{"compound": "CrBaN2", "space_group": "Cmce, no. 64", "method": "r²SCAN", "logarithmic volume derivative of the magnetic moment": 0.99, "bulk modulus [GPa]": 87.3}
{"compound": "ordered VSe0.5S1.5", "space_group": "C2/m, no. 12", "method": "r2SCAN+rVV10", "logarithmic volume derivative of the magnetic moment": 0.61, "bulk modulus [GPa]": 32.1}